First-principles data

When Co(CO)4(a) → Co(CO)3(a) + CO(a) on the cobalt (0001) surface is calculated with harmonic transition-state theory on RPBE//rev-vdW-DF2 (remark: a ligand is bound by another atom than usual; it probably has a faster way to split; further bonds break past the saddle), the log10(kf/s⁻¹) at 200 °C is 12.6, the log10(kf/s⁻¹) at 300 °C is 12.8, the log10(kf/s⁻¹) at 400 °C is 12.9 and the log10 kb (s⁻¹ per site, unit coverages) at 300 °C is 7.4.
When the reaction SnH4(g) → SnH3* + H* (dissociative adsorption) at the two atoms of one dimer (bare Ge and bare Ge) on otherwise H-covered Ge(001) with a (2×1) reconstruction (surface supercell of 2.56 nm²) is calculated with transition-state theory on r2SCAN+rVV10 (remark: this method missed its lab check on barriers), the log10 of the rate in s⁻¹ per unoccupied site for gas-phase reactant at 1 Torr crossing the barrier at 400 °C is 4.6, the log10 of the rate in s⁻¹ per unoccupied site for gas-phase reactant at 1 Torr crossing the barrier at 500 °C is 4.3, the common logarithm of the rate constant in s⁻¹ for the adsorbed reactant to cross the barrier at 300 °C is 10.8, the common logarithm of the rate constant in s⁻¹ for the adsorbed reactant to cross the barrier at 400 °C is 11.0 and the common logarithm of the rate constant in s⁻¹ for the adsorbed reactant to cross the barrier at 500 °C is 11.2.
When the A step, running along a close-packed direction and exposing a square microfacet, on N-terminated (111) terraces of TiN (Fm-3m, cubic) (single-height unreconstructed steps separated by 12.0 Å terraces on (223), edge termination ranked second in stability by PBEsol at the centre of the chemical potential window, lowest coordination number 3 on Ti, 1.3 N atoms missing per period with respect to bulk and terraces) is calculated with r2SCAN+rVV10 on rescaled PBEsol geometries (remark: this method missed its lab check; a single point with large forces left, so relaxing it would change the energy; run without spin, though a magnetic state lies lower; the unreconstructed terrace may be unstable against steps), the formation energy per step period at the center of the chemical potential range bounded by the pure elements is -277 meV, the step energy per unit length at chemical potentials midway between the pure-element limits is -92.6 meV/Å, the E_step per period (Ti-rich, μ_Ti = μ of pure Ti) is -3005 meV and the E_step per period (N-rich, μ_N = μ of pure N) is 2450 meV.
We ran scalar-relativistic r2SCAN on an isolated neutral O–Ir atom pair (lowest-energy electronic solution found, interaction potential in units of the bare nucleus–nucleus Coulomb energy) (remark: not checked against measurements) and found that its screening function at an interatomic distance of 0.5 Å is 0.0515, its screening function at an interatomic distance of 0.6 Å is 0.0335 and its screening function at an interatomic distance of 0.7 Å is 0.0214.
We ran r2SCAN+rVV10 on an inhibitor layer of (dimethylamino)trimethylsilane (bound by SiMe3(NMe2) → SiC5H14N* + ½ H2) on pristine Pt(111) (supercell area of 1.67 nm²) (remark: this method missed its lab check on layers' densities and losses) and found that its reaction energy per additional molecule on increasing the coverage from 0 to 0.6 nm⁻² is -1.57 eV, its reaction energy per additional molecule on increasing the coverage from 0.6 to 1.2 nm⁻² is -1.35 eV, its reaction energy per additional molecule on increasing the coverage from 1.2 to 1.8 nm⁻² is -1.21 eV and its reaction energy per additional molecule on increasing the coverage from 1.8 to 2.4 nm⁻² is 0.07 eV.
We ran r2SCAN+rVV10 on defective monoclinic ZrO2 (P21/c) containing non-charge-compensated O vacancies, 4.69% of O sites (Zr32O61 supercell, zero stress) and found that its effective coordination number of zirconium is 6.4, its mean interatomic distance from Zr to its bonded neighbors is 2.139 angstrom, its effective coordination number of oxygen is 3.4 and its mean interatomic distance from O to its bonded neighbors is 2.140 angstrom.
We ran DLPNO-CCSD(T)/CBS//B3LYP-D4 plus ωB97M-V/SMD solvation on the cleavage of the Si–Si bond in the Si cluster model SiH2F-SiH3 by aqueous OH⁻ (3 additional explicit water molecules, 1 M etchant, associative mechanism) (remark: this method missed its lab check) and found that its G(reactant complex) − G(separated reactants) at 25 °C is 39.1 kJ/mol, its ΔG for forming the first intermediate, an adduct, from the separate reactants at 25 °C is -14.4 kJ/mol, its G_rel of the second TS (Si–Si bond rupture, 25 °C, zero at the isolated reactants) is 5.9 kJ/mol, its second-intermediate free energy referenced to the free reactants (bond broken, entering group bonded to the centre, 25 °C) is -6.8 kJ/mol and its ΔG(separated reactants → product complex) at 25 °C is -119.7 kJ/mol.
We ran r2SCAN+rVV10 on polar orthorhombic (Pca21) Hf0.5Zr0.5O2 with Ga on 3.12% of the cation sites and Ta on 3.12% of the cation sites (stress-free, one quasi-random Hf15Zr15GaTaO64 cell, single domain, axis 1 the long one and 3 along the polarization as counted from fluorite) (remark: not checked against measurements) and found that its C44 is 88 GPa, its C55 is 89 GPa and its C66 is 127 GPa.
We ran transition-state theory on PBE0-D3(BJ) on the gas-phase reaction La(NEt2)3 → LaH(NEt2)2 + EtN=CHMe (remark: not checked against measurements; the saddle lies below the separated products) and found that its log10 of the high-pressure-limit unimolecular rate constant k∞ in s⁻¹ at 200 °C is 0.4, its log10 of the high-pressure-limit unimolecular rate constant k∞ in s⁻¹ at 300 °C is 4.0 and its log10 of the high-pressure-limit unimolecular rate constant k∞ in s⁻¹ at 400 °C is 5.6.
We ran HSE06 on r2SCAN geometries on an O vacancy holding one H (charge 0; as H on metal; the missing O was bonded to 2 In and 1 Zn; nearest metals In at 1.9 Å, In at 2.2 Å, Zn at 2.4 Å, Ga at 3.4 Å and Ga at 3.6 Å) in a-InGaZnO4 (remark: not checked against measurements; a learned potential made the glass; it may ionize in a larger cell; this form is never the stable one in HSE06) and found that its overall ESR hyperfine broadening from In, Ga and H nuclei (standard deviation σ) is 582.8 mT, its second-moment width √M2 of the full In, Ga and H ESR hyperfine envelope omitting the nucleus with the largest share of M2 is 148.1 mT and its spin delocalization (participation ratio, fraction of the ~170-atom cell) is 0.036.
We ran B3LYP-D4/C-PCM with no outer waters on [Bi(HO2)(OH)(H2O)3]⁺ dissolved in water (roughly square pyramidal, singlet, ligand bound by 1 O, protonated at O; ligand, in any protonation state: peroxide) and found that its interatomic distance from Bi to the ligand's O donor atom is 2.206 angstrom, its Bi–O(hydroxo) bond length is 2.118 angstrom, its minimum Bi–O(H2O) bond distance is 2.469 angstrom and its greatest bismuth–oxygen bond length to an aqua ligand is 2.655 angstrom.
When SiI2CH2CHCH2* → CH2CHCH2* + SiI2* over the Si-terminated (011) facet of PtSi (b < a < c) is calculated with harmonic transition-state theory on RPBE//rev-vdW-DF2 (remark: a lower path, on which other bonds change too, may exist), the log10(kf/s⁻¹) at 200 °C is 3.0, the log10(kf/s⁻¹) at 300 °C is 5.0, the log10(kf/s⁻¹) at 400 °C is 6.4 and the log10 kb (s⁻¹ per site, unit coverages) at 300 °C is 7.2.
We ran CCSD(T)//ωB97X-D3(BJ) on gaseous (SiF3)2O (name: hexafluorodisiloxane) (remark: the ion is at best metastable) and found that its adiabatic electron affinity is -0.17 eV.
When the gas-phase dissociative electron attachment e⁻ + GeH2(NMe2) → GeH2 + NMe2⁻ is calculated with B2GP-PLYP-D3(BJ)//ωB97X-D3(BJ) (remark: not checked against measurements), the thermodynamic threshold energy at 0 K is 1.73 eV.
When the anation of [CdCl(H2O)5]⁺ by Cl⁻ to yield [CdCl2(H2O)4] and H2O in aqueous medium is calculated with ωB97M-V/SMD//B3LYP-D4 with no outer waters (remark: this method missed its lab check; the method's mean absolute error on like measurements is 8.1 log units), the decadic logarithm of the complexation constant at 25 °C is 8.1 and the ΔG°_rxn(25 °C) is -46.1 kJ/mol.
When polar orthorhombic (Pca21) ZrO2 with Al on 12.5% of the cation sites, Ti on 6.25% of the cation sites and compensating vacancies on 3.12% of the O sites (stress-free, one quasi-random Zr26Al4Ti2O62 cell) is calculated with r2SCAN+rVV10, the volume per cation is 33.27 Å^3 and the d_polar, anion average, referenced to fluorite sites is 0.156 angstrom.
We ran r2SCAN-D4//ωB97X-D3(BJ) on the gas-phase ion-pair formation e⁻ + Nb(NMe2)5 → Nb(NMe2)4⁺ + NMe2⁻ + e⁻ (remark: not checked against measurements) and found that its thermodynamic threshold energy at 0 K is 6.42 eV.
We ran r2SCAN + defect scattering theory on Ga on a lattice site (Ga(Cu)) in Cu (Fm-3m, cubic) and found that its Δρ0/c in the dilute limit is 1.22 μΩ cm per at.%.
We ran HISS on an O vacancy near the interface of amorphous Al2O3 on amorphous SiO2 (5.9 Å into the amorphous SiO2 from interface 1, at a site bonded to 2 Si, Fermi level at the VBM of amorphous Al2O3, against O2 molecules) (remark: one site in one model; not converged with the cell's size; not checked against measurements) and found that its E_f (q = +2) is 0.57 eV, its E_f (q = +1) is 3.57 eV, its E_f (q = -1) is 13.11 eV and its E_f (q = -2) is 20.21 eV.
When a gain peak (mostly the antisymmetric Si-H stretch of SiH2 bonded to Si) in the infrared difference spectrum (after less before, reacting groups only, field normal to the surface, 20 cm-1 line width) of the step Si2H6(g) → Si2H5* + H* (at the two atoms of one dimer (bare Si and bare Ge)) on clean Si(001)-2×1 (2.4 nm² cell) is calculated with r2SCAN+rVV10 (remark: not checked against measurements; this method's intensities are noisy on Si and Ge, and weak ones by twofold or more; the product may have lower forms), the gain in integrated IR intensity per cell, taken as that of one line of matching height is 40 km/mol.
We ran PBE0-D3(BJ)//ωB97X-D3(BJ) on the gas-phase dissociative electron attachment e⁻ + SnMe2I2 → SnMe2I + I⁻ (remark: not checked against measurements) and found that its thermodynamic threshold energy at 0 K is -0.15 eV.
We ran collision-limit rate theory on PBE0-D3(BJ)//ωB97X-D3(BJ) on the gas-phase formation of Ir(CH3O)Cl2 and HCl from IrCl3 and CH3OH by protonolysis (remark: the same calculation in ωB97M-V missed its lab check on rates; no saddle was found, and the real rate may be far lower; a ground state's spin is unsure; needs a change of spin, so may be far slower; the pair may be trapped as a complex; a second search found a slower path, over a saddle; strong spin-orbit coupling is left out) and found that its log₁₀ k∞ at 100 °C (upper limit, singlet PES, k∞ in cm³ molec⁻¹ s⁻¹) is -14.6, its log₁₀ k∞ at 200 °C (upper limit, singlet PES, k∞ in cm³ molec⁻¹ s⁻¹) is -13.8, its log₁₀ k∞ at 300 °C (upper limit, singlet PES, k∞ in cm³ molec⁻¹ s⁻¹) is -13.3 and its log₁₀ k∞ at 400 °C (upper limit, singlet PES, k∞ in cm³ molec⁻¹ s⁻¹) is -12.9.
When a free-standing (110) nanofilm (thickness 0.68 nm) of WSi2 (I4/mmm, tetragonal) (3 atomic layers thick, top surface covered by an ordered oxygen overlayer at 5.6 atoms nm⁻², T = 300 K, current ∥ [1-10]) is calculated with PBEsol + non-self-consistent spin-orbit coupling on rescaled r2SCAN geometries (remark: not checked against measurements), the ballistic conductance per unit width for a Fermi level shift of -0.2 eV is 5.53 G₀/nm, the ballistic conductance per unit width for a Fermi level shift of -0.1 eV is 6.22 G₀/nm, the ballistic conductance per unit width for a Fermi level shift of +0.1 eV is 4.33 G₀/nm and the ballistic conductance per unit width for a Fermi level shift of +0.2 eV is 3.47 G₀/nm.
When the reaction MoF6 → MoF5* + F* on bare cubic TaN(100), distorted (supercell area of 1.54 nm²) is calculated with rev-vdW-DF2//r2SCAN+rVV10 (remark: r2SCAN+rVV10 missed its lab check on barriers; a lower path may exist; a structure isn't fully relaxed; its electronic state is in doubt; the ideal slab's distortion is peculiar to this cell), the activation energy from the adsorbed state is 0.17 eV and the transition-state energy relative to the separated reactants is -4.75 eV.